Calculated properties

decomposition of surface-bound CH3NH2 to CH3* and NH2* on Ru/Si-terminated CsCl-type RuSi (110) / harmonic transition-state theory on r²SCAN+rVV10//rev-vdW-DF2 (remark: the same calculation in rev-vdW-DF2 missed its lab check on barriers) / log10 of the forward rate constant in s⁻¹ (200 °C) -12.5 / log10 of the forward rate constant in s⁻¹ (300 °C) -8.1 / log10 of the forward rate constant in s⁻¹ (400 °C) -4.9 / log10 of the backward rate constant in s⁻¹ (300 °C, per site at unit coverages) -5.2 / log10 of the reaction probability per collision from the gas (300 °C) -14.3
baddeleyite-type HfO2, Co in an interstitial position (Co_i), spin-polarized, total moment 2 μB at charge state +1 and 1 μB at charge state 0, not the lowest-energy structure but a metastable one at charge state +1 / HSE06 (remark: such energies were too low in their lab check) / vertical photoionization energy (electron release from charge 0) 2.51 eV
the gas-phase dissociative ionization e⁻ + SnMe3(CF3) → SnMe2(CF3) + CH3⁺ + 2 e⁻ / B2GP-PLYP-D3(BJ)//ωB97X-D3(BJ) (remark: not checked against measurements) / thermochemical threshold energy at 0 K 12.73 eV
bare Cu(111) surface, surface Cu atom (bonded to H and 9 Cu, and to Si of the adsorbate; 0.1 Å above the adsorbate-free surface's top heavy atom; one of 4 alike) beside intact adsorbed trisilylamine, adsorption density 1.14 nm⁻² / r²SCAN on r²SCAN+rVV10 geometries / Bader charge of Cu (ground state) 0.00 e / Bader charge of Cu (with the core hole, counting its charge) 0.51 e / range of the initial-state Cu 2p3/2 shifts over the like atoms (highest less lowest) 0.08 eV
amorphous In-Ga-Zn oxide (In:Ga:Zn = 4:2:3), O atom (bonded to 2 In, 1 Ga and 1 Zn; 3.65 Å from the defect) at interstitial H (charge -1; as a hydroxyl; nearest metals Zn at 2.7 Å, Ga at 2.7 Å, Zn at 2.7 Å, In at 2.8 Å and In at 3.0 Å) / r2SCAN (remark: such values missed their lab check; a learned potential made the glass; metals trap two of the electrons, and in HSE06 such forms are almost never as stable as charge +1; includes a lasting rearrangement of the glass) / quadrupole coupling C_Q of ¹⁷O -1.48 MHz / field-gradient asymmetry η 0.63
dissociative electron ionization of gaseous Sn(allyl) to the allyl cation, a neutral tin atom and 2 electrons / PBE0-D3(BJ)//ωB97X-D3(BJ) (remark: not checked against measurements; an atom's spin-orbit lowering may be too small) / thermochemical threshold energy at 0 K 10.23 eV
amorphous SiO2 surface bearing 4.1 OH groups per nm², reaction O-H* + Mo(NMe2)4 → O-Mo(NMe2)3* + HNMe2 (Mo(NMe2)4 = tetrakis(dimethylamido)molybdenum) at a full inhibitor layer of (dimethylamino)trimethylsilane (bound by SiMe3(NMe2) + H* → SiC3H9* + C2H7N; 2.8 per nm²), 1.45 nm² supercell, gas pressure 10 Pa / transition-state theory on rev-vdW-DF2//r²SCAN+rVV10 (remark: not checked against measurements; from a constrained structure, not a true saddle; one patch of a glass that a learned potential made; the slab has a lower form; with estimated vibrations) / log10 of the net rate per site in s⁻¹, ignoring competing reactions (150 °C) -33.2 / log10 of the net rate per site in s⁻¹, ignoring competing reactions (250 °C) -27.8 / log10 of the net rate per site in s⁻¹, ignoring competing reactions (350 °C) -24.1
a free-standing (112) film of 8 cation layers cut from tetragonal (P42/nmc) ZrO2, indexed on a 3.6 × 3.6 × 5.2 Å cell, with 1 × (O replaced by NH) on each face per 37 Å² cell / r²SCAN+rVV10 (remark: not checked against measurements; it may have no barrier to the lower form; only metastable) / surface energy (mean of both faces, relative to the crystal and free NH3 and H2O at 0 K) 2.36 J/m2 / energy relative to the bulk monoclinic (P21/c) phase and free NH3 and H2O at 0 K 741.5 meV per cation / energy change from the bare film (per O replaced by NH, taking up NH3 and giving off H2O, negative if favorable) 0.963 eV / energy above the lowest structure found for this film 14 meV per cation
process CH3CCl3(g) + e⁻ → CCl3CH2(g) + H⁺(g) + 2e⁻, parent molecule: 1,1,1-trichloroethane / B2GP-PLYP-D3(BJ)//ωB97X-D3(BJ) (remark: this method's mean absolute error is over its lab check's limit) / thermochemical threshold energy at 0 K 17.88 eV
beta-Si3N4, N vacancy complexed with a Si antisite on the N site (V_N–Si_N), lowest formation energy configuration for each q / DD-r²SCAN (remark: the supercell may bias an open shell's anisotropy; not checked against measurements) / slope of the formation energy with tensile biaxial strain in the (001) plane (charge +1, Fermi level at the valence band top) -427 meV/% / slope of the formation energy with tensile strain under uniaxial stress along [100] (charge +1, Fermi level at the valence band top, minimum over orientations) -181 meV/% / slope of the formation energy with tensile strain under uniaxial stress along [100] (charge +1, Fermi level at the valence band top, maximum over orientations) -92 meV/%
Cu adatom on bare AlN(10-10) / rev-vdW-DF2 (remark: the same calculation in r2SCAN+rVV10 missed its lab check on metal adatoms) / adsorption energy from the free atom (negative if bound) -2.140 eV
amorphous InGaZnO4 cooled from the melt at 3 K/ps, Zn atom (bonded to 4 O; to 5 O without the defect; 2.96 Å from the defect) at an O vacancy (charge +2; the missing O was bonded to 1 In, 1 Ga and 2 Zn; nearest metals Zn at 2.2 Å, In at 2.5 Å, Ga at 2.7 Å, Zn at 3.0 Å and In at 3.5 Å) / r2SCAN (remark: such values missed their lab check; a learned potential made the glass; includes a lasting rearrangement of the glass) / quadrupole coupling C_Q of ⁶⁷Zn 24.9 MHz / field-gradient asymmetry η 0.29
amorphous Al2O3 on amorphous In3GaZn2O8, O atom (bonded to 2 Al at 1.87 to 1.94 Å, 1 Zn at 2.04 Å and 1 In at 2.35 Å; 0.2 Å into the amorphous In3GaZn2O8 from the interface) in a stack / PBEsol ΔSCF on HSE06 geometries (remark: atoms' shifts narrowly missed their lab check; one small model of the interface) / core-level O 1s binding-energy shift (relative to the mean line inside the amorphous In3GaZn2O8) 0.86 eV / initial-state part of the O 1s shift (relative to the mean line inside the amorphous In3GaZn2O8) 0.36 eV / final-state (screening) part of the O 1s shift (relative to the mean line inside the amorphous In3GaZn2O8) 0.50 eV
tetragonal Pt2Si [I4/mmm], under [110] uniaxial tensile stress / r2SCAN (remark: past the peak, where the crystal may have given way) / transverse strain (perpendicular to the load and to [001], at 2.5% tensile strain) 0.1 %
wurtzite InN, Zn incorporated on the In sublattice (Zn_In), Δμ_Zn = -0.03 eV, Δμ_In = 0 eV, relative to the elemental phases / r²SCAN with HSE06 band edges (remark: an unsure finite-size correction; not checked against measurements) / formation energy with Fermi level at valence band top (charge 0) 2.17 eV / formation energy with Fermi level at valence band top (charge -1) 2.27 eV / formation energy with Fermi level in mid gap 1.93 eV
polar Pca2_1 ZrO2(111) slab between the (0001) faces of two ruthenium electrodes shorted together, single-domain film of 4 cation planes, atomically sharp contacts to hcp ruthenium strained to match it, polarization with respect to the cubic fluorite phase / r²SCAN+rVV10 (remark: not checked against measurements) / lower principal strain of the electrode to fit the film (positive if tensile) 0.4 % / higher principal strain of the electrode to fit the film (positive if tensile) 3.1 %